We ran r2SCAN+rVV10 on a 4-layer stack of InSe in AbbA BccB CaaC AbbA stacking (sites lettered from the bottom, anions in capitals, in an applied vertical field D/ε0, positive upward, atoms held fixed) (remark: not checked against measurements) and found that its calculated E_CBM − E_VBM at 2 V/nm is 0.932 eV.
We ran DFT-LDA on a 4-layer stack of BN in Ab Bc Ca Ab stacking (sites labeled bottom to top, uppercase for anions, external vertical electric field D/ε0, upward taken as positive, frozen geometry) (remark: not checked against measurements) and found that its calculated E_CBM − E_VBM at 2 V/nm is 4.046 eV.